| Formula | Space group | Functional | Direction-averaged hole mass mh (harmonic mean) [m_0] | Hill-averaged shear modulus GH [GPa] | Young's modulus (Voigt–Reuss–Hill average) [GPa] | VRH Poisson's ratio | Longitudinal wave velocity of the polycrystalline aggregate [km/s] |
|---|---|---|---|---|---|---|---|
| monoclinic MgSrO4 | C2 | GGA-PBEsol | 1.795 | 38.52 | 102.5 | 0.331 | 6.150 |